Relaxed structures from a DFT study of an ordered monolayer of the silanetriol C11H27NO3Si (O-H* + R-Si(OH)3 → O-Si(OH)2R* + H2O, R = 11-aminoundecyl) on 4H-SiC(0001), with one OH on each top Si atom

They can include metastable forms, forms that only their symmetry keeps from distorting, and reference structures, such as a clean host or a free molecule. Many lattices were held, and may come from another functional. Learned potentials proposed many of the starting structures, and made any amorphous part.

A slab (50 C, 64 H, 2 N, 11 O and 30 Si atoms), relaxed in rev-vdW-DF2 with the first 21 atoms held:
157
Lattice="-7.9889 -7.6873 0 2.663 -4.6124 0 0 0 48" pbc="T T F"
H -5.326 -9.224 1
H -2.663 -7.687 1
H -5.326 -6.15 1
H 0 -6.149 1
H -2.663 -4.612 1
H 0 -3.075 1
H 0 0 1
C -5.326 -9.225 2.098
C -2.663 -7.687 2.098
C -5.326 -6.15 2.098
C 0 -6.15 2.098
C -2.663 -4.612 2.098
C 0 -3.075 2.098
C 0 0 2.098
Si -4.438 -10.762 2.729
Si -4.438 -7.687 2.729
Si -1.775 -6.15 2.729
Si -4.438 -4.612 2.729
Si 0.888 -4.612 2.729
Si -1.775 -3.075 2.729
Si 0.888 -1.538 2.729
C -4.437 -10.76 4.628
C -7.1 -9.222 4.625
C -4.441 -7.687 4.627
C -1.777 -6.151 4.621
C -4.441 -4.612 4.625
C 0.89 -4.613 4.622
C -1.774 -3.078 4.623
Si 0 -6.153 5.25
Si -5.324 -12.296 5.261
Si -5.327 -9.224 5.267
Si -2.666 -7.686 5.259
Si -5.326 -6.15 5.268
Si -2.667 -4.615 5.257
Si 0.005 -3.075 5.253
C -2.666 -7.684 7.146
C 0 -6.154 7.134
C -2.669 -4.615 7.148
C 0.007 -3.074 7.141
C -5.323 -12.295 7.153
C -5.326 -9.223 7.163
C -5.326 -6.15 7.164
Si -6.211 -10.762 7.804
Si -3.546 -9.217 7.8
Si -6.214 -7.687 7.81
Si -0.896 -7.687 7.783
Si -3.55 -6.155 7.807
Si -0.887 -4.613 7.76
Si -0.887 -1.537 7.77
C -0.888 -4.609 9.642
C -3.543 -9.208 9.688
C -6.217 -7.688 9.719
C -0.898 -7.68 9.682
C -3.546 -6.151 9.725
C 1.775 -3.078 9.726
C -0.892 -1.537 9.656
Si -5.308 -9.221 10.332
Si -5.328 -6.136 10.318
Si -0.007 -6.138 10.251
Si -2.655 -4.592 10.278
Si -0.014 -3.072 10.264
Si -0.007 -0.02 10.335
Si -2.658 -7.684 10.371
O 0.016 -6.176 11.92
O -2.492 -4.516 11.917
O -0.099 -3.07 11.948
O -5.081 -9.19 11.965
O -2.634 -7.711 12.018
O -5.37 -6.039 11.988
O -0.072 -0.133 11.967
H -3.415 -9.995 12.229
H -0.94 -2.645 12.247
H -0.253 -5.345 12.364
H -2.979 -3.873 12.528
H -5.605 -9.665 12.682
H -2.469 -5.495 13.182
H 0.949 -3.022 13.293
H -5.894 -7.121 13.351
Si -5.398 -12.167 13.601
Si -2.458 -7.6 13.672
O -6.178 -10.698 13.791
O -2.566 -6.002 14.041
O -3.546 -3.452 13.979
H -1.196 -2.04 13.983
O -6.505 -7.411 14.076
H -3.571 -9.67 14.301
H -3.406 -4.318 14.428
C -0.972 -1.159 14.605
C -3.552 -8.654 14.73
H -4.595 -8.303 14.711
H 0.687 -5.372 14.852
H -0.923 -3.684 15.537
H 0.792 -1.83 15.699
C -0.28 -1.656 15.891
H -1.982 -9.003 16.228
C -3.069 -8.793 16.193
H -6.444 -6.203 16.215
C -0.922 -2.959 16.377
H -1.989 -2.783 16.615
H -3.211 -7.842 16.742
H -0.34 -0.884 16.679
C -3.79 -9.948 16.899
H -4.856 -9.688 17.051
H -0.839 -5.621 17.093
H 0.848 -3.754 17.332
C -0.224 -3.602 17.573
H -6.301 -7.843 17.895
C -0.853 -4.939 17.967
H -4.724 -5.886 18.071
C -5.817 -5.77 18.22
H -1.923 -4.78 18.207
H -0.246 -2.912 18.439
H -0.786 -7.635 18.68
C -6.388 -7.101 18.713
H -4.812 -11.605 18.906
H 0.904 -5.778 18.913
H -3.276 -9.6 18.994
C -0.166 -5.615 19.153
H -6.159 -9.725 19.51
C -0.804 -6.947 19.548
H -4.615 -7.752 19.762
H -1.875 -6.784 19.781
C -5.703 -7.663 19.957
H -0.18 -4.93 20.023
H -3.393 -5.022 20.263
C -6.256 -9.028 20.365
H -1.709 -3.147 20.512
H 0.645 -1.253 20.557
C -2.783 -3 20.743
H -5.804 -6.95 20.798
C -3.402 -4.34 21.136
H 1.907 -3.997 21.092
H -4.49 -9.749 21.387
H -1.805 -8.797 21.395
C -5.575 -9.644 21.587
H -0.159 -6.933 21.616
H -3.329 -7.009 21.824
C 1.833 -3.32 21.966
H -1.624 -5.175 22.059
H 0.751 -3.216 22.177
C -2.687 -5.005 22.312
H -5.657 -8.951 22.448
H -0.673 -1.388 22.611
C -3.315 -6.339 22.702
H -7.05 -7.156 22.961
H -4.379 -6.166 22.981
C -5.471 -11.663 23.165
H -2.703 -4.317 23.179
C -0.729 -0.74 23.504
H 0.86 -5.249 23.738
N -2.532 -7.004 23.753
H -2.965 -7.892 24.022
H -5.557 -11.008 24.054
H -7.077 -9.245 24.439
H -2.496 -6.421 24.594
N -0.091 -1.455 24.616
H -0.182 -0.916 25.481

A slab (50 C, 64 H, 2 N, 11 O and 30 Si atoms), relaxed in rev-vdW-DF2 with the first 21 atoms held:
157
Lattice="-7.9889 -7.6873 0 2.663 -4.6124 0 0 0 48" pbc="T T F"
H -5.326 -9.224 1
H -2.663 -7.687 1
H -5.326 -6.15 1
H 0 -6.149 1
H -2.663 -4.612 1
H 0 -3.075 1
H 0 0 1
C -5.326 -9.225 2.098
C -2.663 -7.687 2.098
C -5.326 -6.15 2.098
C 0 -6.15 2.098
C -2.663 -4.612 2.098
C 0 -3.075 2.098
C 0 0 2.098
Si -4.438 -10.762 2.729
Si -4.438 -7.687 2.729
Si -1.775 -6.15 2.729
Si -4.438 -4.612 2.729
Si 0.888 -4.612 2.729
Si -1.775 -3.075 2.729
Si 0.888 -1.538 2.729
C -4.436 -10.76 4.625
C -7.099 -9.224 4.625
C -4.439 -7.686 4.628
C -1.779 -6.15 4.625
C -4.439 -4.61 4.626
C 0.888 -4.615 4.621
C -1.774 -3.078 4.624
Si -5.325 -12.297 5.253
Si -5.323 -9.225 5.264
Si -2.665 -7.687 5.265
Si -0.003 -6.154 5.252
Si -5.323 -6.146 5.264
Si -2.665 -4.614 5.265
Si 0.004 -3.077 5.253
C -5.326 -12.294 7.14
C -0.005 -6.157 7.134
C 0.005 -3.077 7.141
C -5.321 -9.224 7.16
C -2.666 -7.687 7.159
C -5.322 -6.145 7.157
C -2.667 -4.615 7.16
Si -6.212 -10.761 7.793
Si -3.542 -9.222 7.81
Si -6.214 -7.682 7.781
Si -0.895 -7.687 7.8
Si -3.549 -6.155 7.814
Si -0.883 -4.618 7.775
Si -0.892 -1.537 7.76
C -0.895 -1.534 9.634
C -6.212 -10.762 9.72
C -3.543 -9.218 9.724
C -6.219 -7.677 9.667
C -0.899 -7.681 9.703
C -3.549 -6.152 9.728
C -0.876 -4.615 9.663
Si -5.332 -9.207 10.286
Si -5.327 -6.153 10.332
Si 0.005 -6.147 10.294
Si -2.645 -4.599 10.293
Si -0.016 -3.06 10.264
Si -0.001 -0.026 10.287
Si -2.659 -7.682 10.391
O 0.053 -6.309 11.946
O -2.444 -4.545 11.916
O -0.11 -2.957 11.932
O 0.005 -0.13 11.914
O -5.35 -9.1 11.962
O -2.688 -7.732 12.043
O -5.226 -6.294 11.994
H -5.209 -8.154 12.238
H -1.03 -2.674 12.186
H -5.999 -6.164 12.606
H 0.27 -5.593 12.61
H -3.073 -4.108 12.569
H -5.009 -10.111 13.141
H 0.431 -3.781 13.163
H -1.868 -5.438 13.265
Si 2.483 -4.55 13.541
Si -2.447 -7.539 13.679
O -4.691 -10.814 13.791
O 0.848 -4.468 13.77
O -3.722 -3.772 13.996
O -2.123 -5.973 14.057
H -6.709 -9.462 14.329
H -3.576 -4.671 14.363
H -4.448 -8.806 14.515
H -0.995 -2.815 14.663
C -3.833 -7.966 14.848
C 0.461 -1.177 14.755
H -4.498 -7.084 14.862
C -0.58 -2.109 15.406
H -7.057 -8.248 15.547
H -1.444 -1.525 15.77
H -6.023 -5.799 15.896
H -0.961 -4.778 16.249
H 1.028 -3.291 16.227
C -3.304 -8.289 16.282
H -2.206 -8.171 16.345
C 0.048 -2.894 16.559
H -4.782 -9.799 16.723
C -3.677 -9.715 16.694
H -3.716 -7.568 17.008
C -0.79 -4.061 17.075
H -1.79 -3.703 17.39
H 0.267 -2.194 17.39
H -6.012 -7.669 17.522
H -0.894 -6.744 17.872
H 0.934 -5.029 17.946
C -5.758 -5.581 18.022
H -4.651 -5.57 17.964
C -0.103 -4.768 18.244
C -6.239 -6.992 18.369
H -4.681 -11.6 18.46
C -0.808 -6.036 18.72
H -3.365 -9.494 18.836
H -1.847 -5.796 19.023
H -5.925 -9.646 19.102
H -0.001 -4.063 19.093
H -4.524 -7.59 19.54
H -3.472 -4.1 19.492
C -5.628 -7.571 19.643
H -1.7 -2.32 19.578
C -0.081 -6.716 19.881
C -6.131 -8.979 19.961
H -7.234 -8.957 20.068
C -3.411 -3.397 20.345
H -5.84 -6.901 20.498
H -1.797 -7.798 20.635
H -0.009 -6.011 20.732
H 2.127 -3.956 20.689
H -4.411 -9.626 21.101
H -3.409 -6.067 21.065
C -5.513 -9.578 21.224
H -1.642 -4.283 21.217
C -2.691 -4.079 21.509
C -6.041 -10.974 21.553
H 0.848 -3.241 21.679
C -3.366 -5.382 21.934
H -5.692 -8.899 22.081
H -4.417 -5.189 22.224
H -0.442 -1.34 22.22
H -2.637 -3.387 22.372
H -3.405 -7.964 22.655
H -6.978 -7.012 22.697
C -5.416 -11.586 22.807
H -1.602 -6.262 22.81
C -2.665 -6.089 23.088
C -0.615 -0.695 23.101
H 0.953 -5.267 23.242
N -3.386 -7.319 23.45
H -5.619 -10.939 23.681
H -2.654 -5.428 23.973
H -7.004 -9.052 24.205
H -2.909 -7.81 24.21
N -0.038 -1.368 24.272
H -0.268 -0.846 25.122

A slab (28 C, 14 H, 7 O and 28 Si atoms), relaxed in rev-vdW-DF2 with the first 21 atoms held:
77
Lattice="-7.9889 -7.6873 0 2.663 -4.6124 0 0 0 48" pbc="T T F"
H -5.326 -9.224 1
H -2.663 -7.687 1
H -5.326 -6.15 1
H 0 -6.149 1
H -2.663 -4.612 1
H 0 -3.075 1
H 0 0 1
C -5.326 -9.225 2.098
C -2.663 -7.687 2.098
C -5.326 -6.15 2.098
C 0 -6.15 2.098
C -2.663 -4.612 2.098
C 0 -3.075 2.098
C 0 0 2.098
Si -4.438 -10.762 2.729
Si -4.438 -7.687 2.729
Si -1.775 -6.15 2.729
Si -4.438 -4.612 2.729
Si 0.888 -4.612 2.729
Si -1.775 -3.075 2.729
Si 0.888 -1.538 2.729
C -4.438 -10.762 4.623
C -4.439 -7.689 4.625
C -1.775 -6.15 4.623
C -4.438 -4.612 4.623
C 0.888 -4.612 4.623
C -1.773 -3.075 4.625
C 0.887 -1.537 4.627
Si -5.327 -9.228 5.262
Si -2.663 -7.687 5.258
Si -5.326 -6.15 5.257
Si 0 -6.15 5.257
Si -2.663 -4.612 5.257
Si 2.662 -4.61 5.261
Si 0.003 -3.076 5.262
C -2.661 -7.686 7.148
C -5.327 -6.15 7.145
C 0.001 -6.149 7.146
C -2.664 -4.612 7.148
C -5.326 -9.229 7.155
C 2.661 -4.61 7.152
C 0.004 -3.077 7.155
Si -3.548 -9.223 7.788
Si -6.214 -7.688 7.785
Si -0.885 -7.685 7.787
Si -3.553 -6.15 7.786
Si -0.89 -4.614 7.788
Si 1.776 -3.076 7.811
Si -0.886 -1.538 7.787
C -3.544 -9.221 9.686
C -6.212 -7.689 9.673
C -0.885 -7.683 9.689
C -3.555 -6.15 9.687
C -0.893 -4.616 9.686
C 1.777 -3.077 9.738
C -0.886 -1.539 9.676
Si -5.317 -9.215 10.315
Si -7.979 -7.701 10.319
Si -2.662 -7.685 10.299
Si -5.329 -6.152 10.3
Si 0.004 -6.148 10.301
Si -2.665 -4.613 10.298
Si -0.011 -3.078 10.315
O -5.293 -9.221 11.983
O -7.969 -7.708 11.983
O -2.676 -7.728 11.973
O -5.275 -6.172 11.966
O -0.005 -6.2 11.968
O -2.621 -4.63 11.974
O -0.019 -3.103 11.985
H -7.519 -8.492 12.37
H -4.801 -8.454 12.355
H -2.503 -6.848 12.377
H -6.155 -6.057 12.386
H 0.282 -5.358 12.385
H -3.467 -4.342 12.384
H -0.929 -3.111 12.358
